Calculated properties

Compound, Case, Functional, Remark, Result
Pd(111) with a terrace Br coverage of 1.0 nm⁻², "etch step *Pd + *Br → PdBr(g) (the Pd is an adatom, and takes Br from the terrace), 1.05 nm² surface cell", RPBE//r2SCAN+rVV10, not checked against measurements; its electronic state is in doubt; the open-shell product is less sure, reaction energy (to the separated products) 2.07 eV; desorption energy of the gaseous product 2.04 eV
bond-switch-generated a-SiO2 of normal density, "reaction Si-O + H2 → Si-H + H-O of one molecule with one Si-O bond, at a typical Si–O–Si linkage of 146°, breaking bond 1.61 Å, target Si bonded to 4 O, leaving O to 2 Si", r2SCAN on r2SCAN+rVV10 geometries, the same calculation in r2SCAN+rVV10 missed its lab check on reaction energies; the glass is a bond-switching model, "reaction energy (from the free gas and the empty glass, negative if favourable) 1.66 eV"
the reaction iPr-amd* → CH3CH(CH3)NCCH3* + CH3CH(CH3)N* on Al/Cu-terminated η2-CuAl(001) (axes b < c < a), "iPr-amd: N,N'-diisopropylacetamidinate", optB88-vdW//rev-vdW-DF2, not checked against measurements, reaction energy (each species adsorbed separately) 0.06 eV
"AlH(CH3)2(ads) → AlH(CH3)(ads) + CH3(ads) on Al3Ti(110) (Al termination, Al precoverage 17.1 nm⁻²)", surface cell area 1.4 nm², rev-vdW-DF2, this method puts whole depositions too far uphill, reaction energy (each species adsorbed separately) 0.17 eV
otherwise H-covered Si(001)-2×1, "reaction SnH3* + H* → SnH2* + H2(g) (elimination from an adsorbed fragment; the group's H leaves with the other site's H) at the two atoms of one dimer (Si-SnH3 and Si-H), 2.36 nm² cell", rev-vdW-DF2//r2SCAN+rVV10, not checked against measurements, "reaction energy (to the separated products, at the best site found) 0.97 eV"
dissociation of adsorbed Hf(NH)Br3 into adsorbed HfNBr3 and H on the Hf/N-terminated HfN(100) surface, -, optB88-vdW//rev-vdW-DF2, this method puts whole depositions too far uphill, reaction energy (each species adsorbed separately) 0.23 eV
the reaction CH3CH2OH* → CH3CH2O* + H* on Ir(111) precovered with 1.9 (EtCp) per nm², 1.61 nm² cell, RPBE//rev-vdW-DF2, not checked against measurements, reaction energy (each species adsorbed separately) 0.38 eV
the reaction cyclo[C(CHCH3)CH(O)CHCHCH]* + O* → cyclo[C(CHCH2)CH(O)CHCHCH]* + OH* on Rh(100), -, RPBE//rev-vdW-DF2, not checked against measurements, reaction energy (each species adsorbed separately) -0.33 eV
adsorbate-free m-WO3(001), "ligand transfer O* + Hacac → O-H* + acac*, which hands acac to a top W atom (originally bonded to 5 O), 1.08 nm² surface cell", HSE06-D3(BJ)//r2SCAN+rVV10, not checked against measurements; its electronic state is in doubt; other bonds change too, reaction energy (from the separated reactants to the product) 2.96 eV
amorphous Y2Si2O7, "reaction Y-O + NH3 → Y-NH2 + H-O of one molecule with one Y-O bond, at one 2.3 Å bond picked as typical, with the attacked Y bonded to 7 O, and the leaving O to 4 Y at angles of 98°, 105° and 125° to the bond", r2SCAN+rVV10, this method missed its lab check on reaction energies; a learned potential made the glass; other bonds change too; the search is unsure in glasses with a metal; the attacked bond doesn't fully break, "reaction energy (from the free gas and the empty glass, negative if favourable) 0.81 eV"
the reaction Si2H6* → SiH3SiH2* + H* on Si-terminated Mo3Si(110) precovered with 3.7 N(CH3)2 per nm², 1.35 nm² cell, optB88-vdW//rev-vdW-DF2, "not checked against measurements; the layer rearranges into a higher form than its reference, and a lower one may exist; an adsorbate has partly split; an adsorbed state may be short-lived; the search may have missed a lower arrangement of the layer", reaction energy (each species adsorbed separately) -0.18 eV
Al(CH3)2Cl2* → Al(CH3)2Cl* + Cl* on the Al-terminated D0₂₃ ZrAl3(110) surface, -, optB88-vdW//rev-vdW-DF2, this method puts whole depositions too far uphill, reaction energy (each species adsorbed separately) -0.24 eV
"fully H-passivated 4H-SiC(000-1) surface, with one H bonded to every outermost C atom", "etch step (*Si)3CH + O(g) → (*Si)3C• + OH(g) (O• taking H), 0.98 nm² surface cell", HSE06-D3(BJ)//r2SCAN+rVV10, not checked against measurements; its electronic state is in doubt; on the hexagonally stacked one of this polytype's two terraces, "reaction energy (from the separated reactants to the adsorbed products, before desorption) -0.45 eV; desorption energy of the gaseous product 0.31 eV"
reaction Mo(CH2CHCH2)Cp(CO)2* + H* → MoCp(CO)2* + CH3CHCH2* on Mo(111), -, r2SCAN+rVV10//rev-vdW-DF2, this method puts whole depositions too far uphill, reaction energy (each species adsorbed separately) -0.35 eV
"SiH3Cl* dissociation to SiH3* + Cl* on the Ni/Si termination of NiSi(111), Cl-precovered at 6.9 nm⁻²", surface cell area 1.16 nm², r2SCAN+rVV10//rev-vdW-DF2, "not checked against measurements; the layer rearranges into a higher form than its reference, and a lower one may exist", reaction energy (each species adsorbed separately) -0.30 eV
Ge(111) with every top Ge atom bearing a single H, "etch step Cl(g) → Cl (on its neighbour Ge), with the surface's Ge-Ge parted (the first reaction of Cl• near the Ge-Ge back bond of (*Ge)GeCl3; once the site has reacted with 2 HCl), 1.25 nm² surface cell", RPBE//r2SCAN+rVV10, not checked against measurements; its electronic state is in doubt; without the halogen atom's spin-orbit coupling, reaction energy (from the separated reactants to the product) -2.36 eV
bare Cu2O(111), "reaction ZnEt2 → ZnEt* + Et* (dissociative adsorption), 1.24 nm² cell", HSE06-D3(BJ)//r2SCAN+rVV10, not checked against measurements; the reference surface relaxed to a lower form, "reaction energy (from the separated reactants to the product) -1.80 eV; reaction energy (from the separated reactants to the product, at the best site found) -1.73 eV"
reaction Ni(CH2CHCH2)(Cp)* → Ni(CH2CHCH)(Cp)* + H* on Al-terminated Ni2Al3(10-11), -, RPBE//rev-vdW-DF2, this method puts whole depositions too far uphill, reaction energy (each species adsorbed separately) -1.79 eV
reaction Cu(dmap)2* → Cu(CH3N(CH2)CH2CH(CH3)O)(dmap)* + H* on Al/Cu-terminated θ-CuAl2(101), dmap: 1-dimethylamino-2-propoxide, optB88-vdW//rev-vdW-DF2, this method puts whole depositions too far uphill; a bond is so stretched that an adsorbate may be little more than its pieces; the surface itself rearranges, reaction energy (each species adsorbed separately) 0.25 eV
dissociation of adsorbed AlH(CH3)Cl into adsorbed Al(CH3)Cl and H on the Al/Ru-terminated RuAl(110) surface, -, RPBE//rev-vdW-DF2, this method puts whole depositions too far uphill, reaction energy (each species adsorbed separately) 0.03 eV
surface reaction TiI4* + H* ⟶ TiI3* + HI* on the Si/Ti-terminated Ti5Si3(0001) slab, -, RPBE//rev-vdW-DF2, this method puts whole depositions too far uphill; the program warned about an electronic state, reaction energy (each species adsorbed separately) 0.96 eV
PFO* → PO* + F* on Pt(111), -, rev-vdW-DF2, not checked against measurements, reaction energy (each species adsorbed separately) 0.84 eV
amorphous GeSe2, "reaction Ge-Se + HF → Ge-F + H-Se of one molecule with one Ge-Se bond, at one 2.41 Å bond picked as typical, with the attacked Ge bonded to 4 Se, and the leaving Se to 2 Ge at an angle of 103° to the bond", r2SCAN+rVV10, this method missed its lab check on reaction energies; a learned potential made the glass; includes a lasting rearrangement of the glass, "reaction energy (from the free gas and the empty glass, negative if favourable) 0.37 eV"
"Br-loss step SiBr3Cl* → SiBr2Cl* + Br* on the ScSi(010) slab (Sc/Si-terminated, bulk cell edges c < a < b)", -, rev-vdW-DF2, not checked against measurements, reaction energy (each species adsorbed separately) -1.34 eV
"AlH(CH3)2* → AlH(CH3)* + CH3* on the (110) face of NiAl, Al/Ni-terminated, with 5.3 CH3 nm⁻² preadsorbed", surface cell area 0.94 nm², r2SCAN+rVV10//rev-vdW-DF2, this method puts whole depositions too far uphill, reaction energy (each species adsorbed separately) 0.19 eV
"elementary step SiH2I2* → SiHI2* + H* on the I-precovered (6.3 per nm²) Si-terminated PtSi(011) surface, axes b < a < c", surface cell area 1.58 nm², RPBE//rev-vdW-DF2, not checked against measurements; the surface itself rearranges, reaction energy (each species adsorbed separately) 1.99 eV
"borophosphosilicate glass (Si28B6P4O75, B:P:Si = 3:2:14)", "reaction Si-O + HCl → Si-Cl + H-O of one molecule with one Si-O bond, lowest value found among bonds of this type", rev-vdW-DF2 on r2SCAN+rVV10 geometries, the same calculation in r2SCAN+rVV10 missed its lab check on reaction energies; the glass is a bond-switching model, "reaction energy (from the free gas and the empty glass, negative if favourable) -0.14 eV"
the reaction SiH3CH3* → CH3* + SiH3* on Si-terminated C54-TiSi2(111) precovered with 17.6 Ti per nm², 1.36 nm² cell, rev-vdW-DF2, not checked against measurements; the program warned about an electronic state; an adsorbed state may be short-lived; it may split as it lands, reaction energy (each species adsorbed separately) -0.50 eV
Hf2Si2O5N2 glass, "reaction Si-O + H2 → Si-H + H-O of one molecule with one Si-O bond, 3-bond average, typical sites", PBE0-D3(BJ) on r2SCAN+rVV10 geometries, the same calculation in r2SCAN+rVV10 missed its lab check on reaction energies; a learned potential made the glass; the search is unsure in glasses with a metal; at some sites the attacked bond doesn't fully break, "reaction energy (from the free gas and the empty glass, negative if favourable) 1.54 eV"
"(110)-oriented GaP surface, otherwise free of adsorbates", "reaction Ga(C2H5)2* → GaC2H5* + H* + C2H4(g) (β-hydride elimination; the group's β H atom goes to a surface Ga atom that is three or more bonds from its site) at two bonded surface atoms (Ga-H and P-Ga(C2H5)2), 1.25 nm² supercell", HSE06-D3(BJ)//r2SCAN+rVV10, not checked against measurements, "reaction energy (to the separated products) 1.53 eV; reaction energy (to the adsorbed products, before desorption) 0.87 eV; desorption energy of the gaseous product 0.66 eV"
CH3OH* → CH3* + OH* on CH2CHCH2-precovered Ru(0001) (2.9 CH2CHCH2/nm²), surface cell area 1.02 nm², RPBE//rev-vdW-DF2, not checked against measurements, reaction energy (each species adsorbed separately) -0.14 eV
adsorbate-free Co(0001), "reaction Ti(NMe2)3* → Ti(NMe2)2* + NMe2* (further dissociation; following Ti(NMe2)4 → Ti(NMe2)3* + NMe2*; the grafted Ti is bonded to three Co of the surface), 0.84 nm² surface cell", rev-vdW-DF2//r2SCAN+rVV10, not checked against measurements, "reaction energy 1.04 eV; reaction energy (to the product, at the best site found) 0.66 eV"